Simulation summary

- SnSiO4 [Cmmm]: DFT-PBEsol reciprocal of the direction-averaged inverse hole effective mass 1.363 m_e
- BaAl2HfO6 [P4/mmm], at 7.5 GPa: DFT-r2SCAN (remark: doubtful) reciprocal of the direction-averaged inverse hole effective mass 2.079 m_e
- cubic rubidium lead iodide [Pm-3m, No. 221], cell parameters taken from CsPbI₃: DFT-PBEsol reciprocal of the direction-averaged inverse hole effective mass 0.109 m_e
- ScB₇N₈ [Amm2, No. 38]: rev-vdW-DF2 reciprocal of the direction-averaged inverse hole effective mass 4.913 m_e